DFT results

With PBEsol, we obtain for the (110) surface of NbN [I41md] (6.1 Å film) (remark: doubtful: the gap is so narrow that the bands may be crossed or inverted) a theoretical smallest valence-to-conduction band gap at the same k-point of 0.272 eV.
With HSE12s, we obtain for the (010) surface plane of imiterite (Ag2HgS2) (7.9 Å thick layer) a theoretical bandgap of 1.72 eV.
With PBEsol+DMFT, we obtain for ScInMnSe3(110) surface [Cmcm] (3.7 Å thick layer) (remark: not the ground state) a largest screened d-shell local moment in the paramagnetic phase of 4.159 μB and a max. instantaneous d moment of 4.232 μB.
With r2SCAN+rVV10+SOC, we obtain for Zn on the Al site in Rh5Al [Cmmm] (1 of 6 replaced) a density of states N(E) averaged over approximately E_F ± 0.4 eV of 1.098 states/eV per atom.
With HSE06, we obtain for ordered Pt2Ge0.2Si0.8(110) surface [C2/m] (10.7 Å thick layer) a theoretical bandgap of 0.00 eV.
With PBEsol, we obtain for the (100) surface of MgSc2Pt2 [P4/mbm] (11.2 Å film) a work function φ of 3.56 eV.
Calculations on P on the C site in Zr4SiC2 [Cmcm] (1 of 8 replaced) with HSE06 (remark: doubtful: it includes the strain energy of another functional's geometry) yield a substitution energy E_sub of -0.70 eV.
Calculations on Ge on the S site in CuAu-ordered copper indium disulfide (1 of 16 replaced) with r2SCAN yield a unit-cell edge length a of 3.934 Å, a unit-cell parameter c of 5.546 Å, a ⟨d_NN⟩ (dopant site, 4-fold coordination) of 2.518 Å and a change in average atomic volume of 1.145 %.